Simulation summary

Compound  Space group  System  Method  Result  experimental value
Y2GeSiO7  Cm  N substituting for O (site 1 of 5), 1 in 21  vdW-DF2  theoretical widest gap in the density of states around E$_F$ 2.723 eV; theoretical energy separation between the highest filled and lowest empty states 1.123 eV  -
Mo$_2$S$_8$VW  Cm  neutral tungsten antisite on the molybdenum site (site 1 of 2), 24-atom host supercell  PBE+D3(BJ)  density of electronic states g(E) within roughly 0.4 eV on either side of the Fermi level 0.239 states/eV per atom  -
LiAlS2  P3m1  (11-20) surface, 5.6 Å film  HSE06@PBE  ionisation energy 7.09 eV  -
GaInO$_3$(0001) surface  R-3  t$_{film}$ = 4.7 Å  LDA  theoretical direct band gap 1.346 eV  bulk GaInO3 (β-Ga2O3 type, C2/m): band gap 3.3 eV (approximate)
germanium  -  neutral single vacancy, vs. pure elements, 32 atoms/cell  GFN1-xTB (tight binding)  defect formation energy 1.07 eV  Ge (Fd-3m): vacancy formation energy 2 eV (quenching)
rock-salt sodium fluoride(110) surface  -  t$_{film}$ = 11.3 Å  RPBE  E$_{surf}$ 0.60 J/m2  -
Ge$_2$LuO$_7$Sc  C2  -  GGA-PBEsol  conduction-band effective mass 0.45 m0  -
Cd$_3$Ni$_2$Pt$_2$Sn$_3$  Pm  -  MACE-MPA-0 (machine-learned potential)  volume 19.5 A^3/atom  -